Simulation summary

Mg2Bi3As (No. 5) / DFT-PBEsol (remark: doubtful: the gap is so narrow that the bands may be crossed or inverted) / calculated band gap 0.11 eV
Sc2In2N (No. 166) / MACE-MPA-0 (machine-learned potential) / formation energy -0.92 eV per atom
Cs2NaInF6 (Fm-3m) / DFT (LDA) (remark: doubtful: it includes the strain energy of another functional's geometry) / formation energy -2.97 eV per atom
Ba2HgSOBr2 (No. 8) / HISS+SOC / calculated band gap 4.45 eV